Q: What does SevenNet-l3i5 (machine-learned potential) give for InGaPSb [R3m] (+2.25% uniaxial strain along [0001], other dimensions held)?
A: The energy relative to the unstrained cell is 3.577 meV/atom and the uniaxial stress, positive in tension is 1.783 GPa.

Q: What does PBE+U give for RbVGe3O8 [Cm]?
A: The net magnetic moment is 0.00 μB/atom.

Task: estimate the DFT (PBEsol) result for MnFePtNi9 [P4mm].
Answer: net magnetic moment 1.02 μB/atom

Task: estimate the EAM (force field) result for Au2Ag3Pd3 [P4mm].
Answer: bulk modulus 143 GPa

Task: estimate the DFT-LDA result for ordered HgS0.8Se0.2 [I-4m2].
Answer: formation energy -0.33 eV/atom

Task: estimate the DFT (r2SCAN) result for Cd2SeTe [R3m].
Answer: formation energy -0.65 eV/atom

Q: What does DFT (PBE) give for Na4CdTl3 [P-4m2] (-3% biaxial strain in the (100) plane)?
A: The volume is 26.2 Å³/atom.

Task: estimate the DFT (r2SCAN) result for Na2CoVF7 [C2/m].
Answer: net magnetic moment 0.27 μB/atom

Task: estimate the PET-OMAD-S (machine-learned potential) result for Ba4Ta2O9 [P63/m] (+1.2% biaxial strain in the (0001) plane).
Answer: energy relative to the unstrained cell 2.333 meV/atom and mean in-plane stress, positive in tension 1.758 GPa

Q: What does DFT (r2SCAN) give for TiTa7Al2C6 [P3m1]?
A: The volume is 12.7 Å³/atom.

Task: estimate the PBE0@PBE result for Hf3Ge3N8 [R3].
Answer: calculated band gap 4.18 eV

Task: estimate the PBE0@PBE result for a sheet of Sb4Se5S (+1.6% uniaxial strain in its plane, at right angles to a shortest lattice vector, other dimensions held).
Answer: electron affinity 4.21 eV

Task: estimate the MACE-MPA-0 (machine-learned potential) result for CdHgSSe [R3m].
Answer: volume 28.6 Å³/atom

Task: estimate the GFN1-xTB (tight binding) result for BAl3As4 [P-4m2] (remark: without LO-TO splitting).
Answer: highest zone-center phonon frequency 544 cm-1

Q: What does DFT (PBE) give for AlTaO4 [C2/m] (+1.5% uniaxial strain along [010])?
A: The energy relative to the unstrained cell is 2.185 meV/atom and the uniaxial stress, positive in tension is 4.052 GPa.

Task: estimate the DFT (r2SCAN) result for CaNaO2 [P4/mmm].
Answer: volume 13.5 Å³/atom